Calculated properties

With optB86b-vdW on r2SCAN geometries, we obtain for Au dissolved in titanium disilicide (TiSi2) in Cmcm (rich limits set by the pure elements or spontaneous vacancies, ignoring other compounds) (remark: not checked against measurements) an activation energy for interstitial diffusion at equilibrium under Ti-rich conditions, referenced to the most stable site of 5.93 eV and an activation energy for interstitial diffusion at equilibrium under Si-rich conditions, referenced to the most stable site of 5.08 eV.
Calculations on N2H4 on Mo(110) with 6.2 preadsorbed I atoms per nm² (1.12 nm² cell) with r2SCAN+rVV10//rev-vdW-DF2 (remark: the same calculation in rev-vdW-DF2 missed its lab check on clean surfaces) yield an E_ads (negative if bound) of -1.22 eV and a coverage-induced change in adsorption energy from the clean surface (positive if weaker) of 0.65 eV.
With r2SCAN molecular dynamics, we obtain for the recoil ejection of SiF3 from the surface of rearranged form of amorphous SiO2 with OH, then modified (added HF: 5.5 per nm²) (kick along the outward normal to the group SiF3 as a whole, which has 2 Si-O bonds to the surface and whose Si lies 1.77 Å below the highest atom, 1.45 nm² cell at 0 K, one trajectory after a recoil of 23.74 eV) (remark: a learned potential made the glass) a perpendicular kinetic energy E⊥ of SiF3 at 69.27 fs of 4.72 eV, a perpendicular kinetic energy E⊥ of SiF3 at 84.94 fs of 4.28 eV, a perpendicular kinetic energy E⊥ of SiF3 at 101.28 fs of 4.32 eV and a perpendicular kinetic energy E⊥ of SiF3 at 117.78 fs of 4.47 eV.
Calculations on a Zn atom (bonded to 5 O; 3.53 Å from the defect) at an O vacancy (charge 0; the missing O was bonded to 3 Ga; nearest metals Ga at 1.5 Å, Ga at 1.6 Å, Ga at 2.3 Å, Ga at 3.4 Å and Ga at 3.4 Å) in amorphous gallium-zinc oxide (5:1 Ga:Zn) with HSE06 on r2SCAN geometries (remark: such values missed their lab check; a learned potential made the glass; the sign means little, as η is near 1) yield a ⁶⁷Zn NMR quadrupolar coupling parameter C_Q of 12.9 MHz.
Calculations on hafnium carbide (HfC) in Fm-3m (in tension along [110], other stresses relaxed) with r2SCAN (remark: not checked against measurements; approximate; only a few wavevectors were tested) yield an ideal strength (true stress, limited by phonon instability) of 48.3 GPa and a nominal tensile strain at the onset of instability of 15.1 %.
Calculations on Cl2 on amorphous Al2O3 bearing 7.2 nm⁻² F (coverage 0.90 per nm², intact) with r2SCAN+rVV10 (remark: one small patch, and a learned potential made the glass; the surface is metastable, as it has a lower form) yield an adsorption-induced deformation energy of the surface of 0.15 eV, an E(adsorbate in adsorbed geometry) − E(relaxed free adsorbate) of 0.00 eV, an interaction energy of the deformed adsorbate and surface of -0.70 eV, a ΔEc,nl on adsorption (nonlocal dispersion term) of -0.19 eV, a change in zero-point energy upon adsorption of 0.03 eV and an ω_max of the adsorbate (harmonic) of 520 cm^-1.
Calculations on Gd-doped antipolar orthorhombic Pbca ZrO2 with 12.5% Gd on the cation sites and 3.12% charge-compensating O vacancies on the O sites (clamped to the polar phase's (111) plane at 0% biaxial strain, in its own lowest orientation, one quasi-random Zr28Gd4O62 cell) with HSE06 on r2SCAN+rVV10 geometries (remark: not checked against measurements; 4f levels left out) yield a computed band gap Eg (counting any defect levels) of 5.22 eV.
With harmonic transition-state theory on r2SCAN+rVV10//rev-vdW-DF2, we obtain for the dissociation of adsorbed CO into adsorbed C and O atoms on Ir(111) with 7.8 preadsorbed CO per nm² (1.03 nm² cell) (remark: the same calculation in rev-vdW-DF2 missed its lab check on clean surfaces' barriers; the layer rearranges into a higher form than its reference, and a lower one may exist) a lg(k_fwd/s⁻¹) at 200 °C of -23.7, a lg(k_fwd/s⁻¹) at 300 °C of -17.4, a lg(k_fwd/s⁻¹) at 400 °C of -13.0, a log10 of the backward rate constant in site⁻¹ s⁻¹ at 300 °C and unit coverages of -4.9 and a log10 of the unblocked reaction probability per gas-surface encounter at 300 °C (no blocking by the layer) of -17.5.
With DD-PBE0 on HSE06 geometries, we obtain for Ta_Hf in ordered Hf0.5Zr0.5O2 in Pc (polar orthorhombic phase, Hf and Zr in alternate (001) planes, charge -2, spin 1/2, about C1 symmetry, nucleus: Zr with 7 O at 2.04 to 2.25 Å, 3.4 Å from the atom with the most spin) (remark: this charge is never the stable one) a spin-up minus spin-down electron count in the atom's Voronoi cell of 0.014 electrons.
Calculations on the protolytic elimination of H2 from GeH(OCH3)3 + CH3OH to form Ge(OCH3)4 in the gas phase with transition-state theory with Eckart tunneling on ωB97M-V//ωB97X-D3(BJ) (remark: this method missed its lab check on rates) yield a log10 of the per-collision reaction probability at 100 °C in the high-pressure limit of -24.0, a log10 of the per-collision reaction probability at 200 °C in the high-pressure limit of -20.3, a log10 of the per-collision reaction probability at 300 °C in the high-pressure limit of -17.8 and a log10 of the per-collision reaction probability at 400 °C in the high-pressure limit of -16.0.
With HSE06, we obtain for a nearest-neighbor Zr_Hf–Si_Hf pair in hafnium oxide (HfO2) in Pca21 (charge +1, spin 1/2, about C1 symmetry, nucleus: O with 1 Si at 1.87 Å and 2 Hf at 2.10 to 2.23 Å, 2.22 Å from the atom with the most spin) (remark: the electron may be partly the host's own) a spin-up minus spin-down p occupation in the atom's PAW sphere of 0.223 electrons.
Calculations on a Zn atom (bonded to 4 O; 2.84 Å from the defect) at an O vacancy (charge +2; the missing O was bonded to 2 In and 2 Zn; nearest metals In at 2.3 Å, In at 2.5 Å, Zn at 2.5 Å, Zn at 2.7 Å and Zn at 2.8 Å) in In-Ga-Zn oxide (amorphous, 5:1:3 metal atomic ratio) with HSE06 on r2SCAN geometries (remark: such values missed their lab check; a learned potential made the glass; includes a lasting rearrangement of the glass) yield a ⁶⁷Zn NMR quadrupolar coupling parameter C_Q of 18.4 MHz.